compound	symmetry	system	theory	remark	result
Ra3Sr2CaSe3Te3	Cm, #8	-	PBEsol	-	ω_max(Γ) of the simulation cell 158.6 cm^-1; mixing enthalpy with respect to R3m RaSrSeTe and R3m RaCaSeTe 3.462 meV atom⁻¹; hole effective mass (harmonic mean over directions) 0.409 m₀
BaSr3AsBiO	I4mm, #107	-	HSE06	-	ω_max(Γ) of the simulation cell 287.1 cm^-1; mixing enthalpy with respect to I4mm Sr4AsBiO and I4mm Ba4AsBiO -11.04 meV atom⁻¹
NaLiCdSnTe4	I-4, #82	-	HSE06	-	ω_max(Γ) of the simulation cell 288.6 cm^-1
InNiBi intermetallic	F-43m, #216	-	PET-OMat-S (machine-learned potential)	-	ω_max(Γ) of the simulation cell 148.6 cm^-1
lithium iron fluoride (LiFeF4)	Cmmm, #65	uniaxial strain ε = +1.6% along [100]	PBEsol	-	ω_max(Γ) of the simulation cell 516.8 cm^-1; maximum site-projected spin moment 3.924 Bohr magnetons; energy relative to the unstrained structure 1.278 meV atom⁻¹; uniaxial tensile stress (negative in compression) 2.289 GPa
scandium monoselenide	P63/mmc, #194	-	SevenNet-l3i5 (machine-learned potential)	-	ω_max(Γ) of the simulation cell 219.6 cm^-1
ruthenium aluminum chloride (RuAlCl6)	R-3m, #166	uniaxial strain ε = +2% along [0001]	rVV10	not the ground state; doubtful: the run may have ended in a false, metastable or unconverged electronic or spin state	ω_max(Γ) of the simulation cell 450.2 cm^-1
CuHg2GaS4	I-42m	-	r2SCAN	-	ω_max(Γ) of the simulation cell 320.0 cm^-1
ordered Na0.25Li1.75O	Imm2, #44	-	MACE-MPA-0+D3(BJ) (machine-learned potential)	-	ω_max(Γ) of the simulation cell 646.0 cm^-1
Li2MgBr2Cl2	Cmmm, #65	-	HSE06	-	ω_max(Γ) of the simulation cell 350.4 cm^-1; mixing enthalpy with respect to Cmmm Li2MgBr4 and Cmmm Li2MgCl4 10.24 meV atom⁻¹
ordered In0.75Al0.25As	Pmm2, #25	-	HISS	-	ω_max(Γ) of the simulation cell 357.6 cm^-1
ordered NaInSe1.5Te0.5	C2, #5	-	r2SCAN	-	ω_max(Γ) of the simulation cell 210.9 cm^-1
Rb2ZrClI5	I4mm, #107	-	PET-MAD-S 1.6 (machine-learned potential)	-	ω_max(Γ) of the simulation cell 311.6 cm^-1
ordered W0.5Mo0.5S2	Cm, #8	-	GFN1-xTB (tight binding)	doubtful: it relaxed to a cell whose proportions differ from the given one's by over 8%	ω_max(Γ) of the simulation cell 429.9 cm^-1
Cu2InBSe4	I-4, #82	-	PBEsol+D3	-	ω_max(Γ) of the simulation cell 547.1 cm^-1
BaBi2B2O7	R32	-	r2SCAN	-	ω_max(Γ) of the simulation cell 913.8 cm^-1
mercury(II) selenide	Cmc21, #36	-	SevenNet-0+D3(BJ) (machine-learned potential)	-	ω_max(Γ) of the simulation cell 168.9 cm^-1
cesium potassium palladium bromide (CsKPdBr4)	I-4m2, #119	-	HSE06	-	ω_max(Γ) of the simulation cell 248.1 cm^-1; mixing enthalpy with respect to I4/mmm Cs2PdBr4 and I4/mmm K2PdBr4 14.80 meV atom⁻¹
Ba2SrCu6Ga3 intermetallic	C2/m, #12	-	HSE06	-	ω_max(Γ) of the simulation cell 207.3 cm^-1
ordered In0.25Ga0.25Al0.5P0.75Sb0.25	Cm, #8	-	HSE06	-	ω_max(Γ) of the simulation cell 434.5 cm^-1; mixing enthalpy with respect to Cm In2Al2P3Sb and Cm Ga2Al2P3Sb -5.771 meV atom⁻¹
strontium calcium indium arsenide (Sr2CaIn2As4)	C2/m, #12	-	CAM-B3LYP	-	ω_max(Γ) of the simulation cell 233.3 cm^-1
cesium sodium iridium chloride (Cs2NaIrCl6)	Fm-3m, #225	-	PBEsol	-	ω_max(Γ) of the simulation cell 335.6 cm^-1; VRH Poisson's ratio 0.271; isotropic aggregate V_P 3.064 km s⁻¹; polycrystalline shear wave velocity 1.718 km s⁻¹; Θ_D (elastic) 190.7 K
In5Sb3Te3	Pmm2, #25	-	r2SCAN	-	ω_max(Γ) of the simulation cell 186.1 cm^-1
Fr2K2OCl2	I4/mmm, #139	-	PBEsol	-	ω_max(Γ) of the simulation cell 264.1 cm^-1